DFT results

In2PdSc(001) surface [Cmcm, no. 63], 7.3 Å thick film; LDA (remark: doubtful: it includes the strain energy of another functional's geometry); surface energy 1.58 J/m²
IrRu2Sc3(10-10) surface [P-3m1, no. 164], 7.8 Å thick film; vdW-DF (remark: doubtful: it includes the strain energy of another functional's geometry); surface energy 2.14 J/m²
Hf2CN4(10-11) surface [P-3m1, no. 164], 8.5 Å thick film; vdW-DF-C09; surface energy 1.21 J/m²
Ni2Pt4Fe3(100) surface [C2/m, no. 12], 15.7 Å thick film; AM05 (remark: doubtful: it includes the strain energy of another functional's geometry); surface energy 2.65 J/m²